## Cu Σ5(310) grain boundary with substitutional S at the tight site
r²SCAN results
excess volume per unit grain boundary area: 0.920 angstrom
specific resistance γ$_{R}$: 0.794 fΩ m²